DFT results

Crystal; Space group; Case; Method; Remark; Result
GaAs; F-43m, cubic; Ca substituting for Ga at the (111) coherent twin boundary, a rotation twin, charge -1; r2SCAN (VASP); "not checked against measurements; uncertain by about 0.005 eV from the potential step across the fault"; "dopant segregation energy at the site closest to the fault plane, taken from the side of the polar fault with the lower dopant energy, negative values meaning segregation is favored -0.073 eV; minimum segregation energy over sites near the planar fault, for the side of the polar fault on which the defect has the lower energy, negative if bound to the fault -0.112 eV"
Ge; Fd-3m, cubic; Ge-site Al at the (111) ESF, charge 0, with its carrier, as in a heavily doped crystal; HSE06 on r2SCAN geometries (VASP); "not checked against measurements; the cell has little or no gap"; segregation energy at the site closest to the fault plane (negative = bound) -0.029 eV